According to PBEsol+U, Ti2PbBaO6 [Pmm2] (at the lattice parameters of BaPbZr2O6) has a calculated band gap Eg of 2.09 eV.
At the SCAN level, CsCuO [Cmcm] shows a calculated lowest direct bandgap of 1.375 eV.
Measurements on unstrained AlPO4 (phase not stated) find an optical gap of 8.1 eV. According to optB88-vdW, aluminium phosphate [I-4] (biaxially strained by -2.25% in the (001) plane) has a calculated band gap Eg of 5.85 eV.
In experiments on unstrained MgF2 (P42/mnm), the refractive index is 1.39 (at 633 nm) and the size of the birefringence is 0.012 (single crystal, green light, optically positive). In experiments on unstrained MgF2 (rutile, P42/mnm), the electronic permittivity is 1.9. At the PBE level, rutile magnesium fluoride [P42/mnm] (biaxially strained by +2% in the (001) plane) shows a frequency of the lowest Γ-point optical mode (negative values denote imaginary frequencies) of 102.1 cm^-1, a direction-averaged optical dielectric constant of 1.963, a direction-averaged n(0) of 1.401 and a Δn (ne − no) of 0.009.